First-principles data

Task: estimate the TASK result for V_O with added H near the a-Al<sub>2</sub>O<sub>3</sub>/a-SiO<sub>2</sub> interface (2.1 angstroms inside the Al<sub>2</sub>O<sub>3</sub> (amorphous) from interface 1) (remark: one site in one model; shallow levels aren't counted; the passivant doesn't stay bonded at the defect; the defect moves or rebonds away from this site; includes a wider rearrangement of the stack; its depth differs with its charge).
Answer: energetically favored charge state with the Fermi level at the top of the valence band of amorphous Al<sub>2</sub>O<sub>3</sub> 3 e and q(E<sub>F</sub> = E<sub>CBM</sub>), a-Al<sub>2</sub>O<sub>3</sub> -1 e